First-principles data

formula, system, theory, remark, result
aqueous oxidation of the Si-H bond of Si-H on the dimer of a nine-atom cage cut from Si(100) and capped with H (a cluster model of silicon) by H2O2 with HCl, "one-step oxidation mechanism, with 3 additional explicit waters, etchant as a preformed complex at 1 M", PBE0-D3(BJ)/SMD//B3LYP-D4, this method missed its lab check; the change with temperature is unreliable, log10 of the per-bond transition state theory rate in s⁻¹ at 80 °C with 1 M preformed etchant complex -5.1
neutral aqueous hydrolysis of MoO2(OH)–OMoO2OH (a cluster mimicking MoO3) at the Mo–O bond, "no further explicit waters, etchant at 1 mol/L, hydrolysis", r²SCAN-D4/SMD//B3LYP-D4, "this method missed its lab check; the change with temperature is unreliable; the metal has fewer neighbors than in many solids, so may react far more easily than its film; the metal may hold too few waters; ωB97M-V's barriers on metals are below measured ones; forms with a further bridge, which can be much lower, were left out", lg(k/s⁻¹) per bond from Eyring theory in pure H2O at 80 °C 7.6; lg(k/s⁻¹) per bond from Eyring theory in pure H2O at 160 °C 7.7
the aqueous cleavage of the Zr-O bond of ZrF3-OZr(OH)3 (a cluster model of ZrO2) by HF with H3O⁺, "3 further explicit waters, etchant at 1 mol/L, its parts already together, a path on which the metal first binds the new group", PBE0-D3(BJ)/SMD//B3LYP-D4, "this method missed its lab check; the change with temperature is unreliable; the metal has fewer neighbors than in many solids, so may react far more easily than its film; the metal may hold too few waters; ωB97M-V's barriers on metals are below measured ones; forms with a further bridge, which can be much lower, were left out", log10 of the per-bond transition state theory rate in s⁻¹ at 80 °C with 1 M preformed etchant complex 6.4
cleavage of the Sn–O bond by H3PO4 in water for the Sn(OH)F2-OSn(OH)3 cluster model of SnO2, "1 M etchant, 3 more waters treated explicitly, bond from the metal to the incoming group forms first", r²SCAN-D4/SMD//B3LYP-D4, "this method missed its lab check; the change with temperature is unreliable; rough, as its top isn't a saddle; the metal has fewer neighbors than in many solids, so may react far more easily than its film; the metal may hold too few waters; ωB97M-V's barriers on metals are below measured ones; forms with a further bridge, which can be much lower, were left out", "log₁₀(k_TST/s⁻¹) per bond (80 °C, [etchant] = 1 M) 5.8; log₁₀(k_TST/s⁻¹) per bond (160 °C, [etchant] = 1 M) 7.2"
aqueous cleavage of the Si-Si bond of Si(OSiH3)2(SiH3)-SiH3 (a cluster model of silicon under its native oxide) by F⁻, "3 additional explicit water molecules, 1 M etchant, associative mechanism", LC-ωPBE-D3(BJ)/SMD//B3LYP-D4, "this method missed its lab check; the change with temperature is unreliable; B3LYP-D4 and ωB97M-V disagree, so the saddle may be misplaced", "log₁₀(k_TST/s⁻¹) per bond (80 °C, [etchant] = 1 M) -1.2"
"aqueous cleavage of the Si-C bond of SiF3-CH=CH2 (a cluster model of a low-k film, as made or after a plasma) by F⁻", "3 additional explicit water molecules, 1 M etchant, associative mechanism", ωB97M-V/C-PCM//B3LYP-D4, this method missed its lab check; the change with temperature is unreliable, "log₁₀(k_TST/s⁻¹) per bond (80 °C, [etchant] = 1 M) -3.8"
aqueous-phase reaction of NH2O⁻ with the hydrogen-terminated Si10 cage that cleaves the SiH(OH)-Si bond at an edge site representing the (100) surface, "3 additional explicit water molecules, 1 M etchant, associative mechanism", PBE0-D3(BJ)/SMD//B3LYP-D4, this method missed its lab check; the change with temperature is unreliable, "log₁₀(k_TST/s⁻¹) per bond (80 °C, [etchant] = 1 M) 6.3"
Si–O scission in SiO2 by F⁻(aq) with NH4⁺(aq) (cluster model: Si(OSiH3)3-OSiH3), "3 more waters included explicitly, 1 mol dm⁻³ etchant with its components already associated, proceeds associatively", ωB97M-V/C-PCM//B3LYP-D4, this method missed its lab check; the change with temperature is unreliable, log10 of the per-bond transition state theory rate in s⁻¹ at 80 °C with 1 M preformed etchant complex -1.3